First-principles data

rutile GeO2 in P42/mnm, Cr on Ge's site, charge -1, spin 3/2, about D2h symmetry, nucleus: Cr with 6 O at 1.94 to 1.97 Å, part of the defect and with the most spin
functional: DD-PBE0 on HSE06 geometries
remark: not checked against measurements
chromium-53 nuclear quadrupole coupling constant (NQCC): 4.99 MHz